## Mg4SSe2Te (P-4m2)
MN12-SX results
theoretical bandgap energy: 2.82 eV

## SnCuYS3 (Ama2)
WC results
theoretical bandgap energy: 1.24 eV

## CsPSSe2 (Immm), +0.8% uniaxial strain along [100]
HSE06 results
theoretical bandgap energy: 2.43 eV

## Sc2CaSrAs2O2 (Pm)
rVV10 results
theoretical bandgap energy: 0.00 eV

## Zn2Ni4ScYSr2 (C222)
HSE06 results
theoretical bandgap energy: 0.00 eV

## Mo3W4 (R3m)
PBEsol results
theoretical bandgap energy: 0.00 eV

## SnPb5S5Te (P3m1), -3% biaxial strain in the (11-20) plane, other dimensions held
rVV10 results
theoretical bandgap energy: 0.00 eV

## wurtzite magnesium selenide (P63mc), +0.75% uniaxial strain along [11-20]
HSE06 results
theoretical bandgap energy: 3.64 eV
measured: unstrained MgSe (zinc blende, F-43m): band gap = 4.05 eV (300 K)

## Sc2InAlN4 (P2/m)
evGW0@PBEsol results
theoretical bandgap energy: 2.80 eV

## Hf2ZrZn3Al6 (C2/m)
WC results
theoretical bandgap energy: 0.00 eV

## Nb2TiCN2 (I4/mmm)
HISS results
theoretical bandgap energy: 0.00 eV

## Co2VNbSb2 (P-4m2)
PBEsol+DMFT results
theoretical bandgap energy: 0.00 eV

## TaNbCrRu (P4mm)
LDA results
theoretical bandgap energy: 0.00 eV

## PdCo3Ni2 (P-6m2), -0.5% biaxial strain in the (11-20) plane
HSE06 results
remark: doubtful: the cell isn't fully relaxed
theoretical bandgap energy: 0.00 eV

## Os2YSi2 (I4/mmm)
PBEsol results
theoretical bandgap energy: 0.00 eV

## Li3SbSe4 (I-42m), on the lattice of Li3SbS4
LDA results
theoretical bandgap energy: 1.34 eV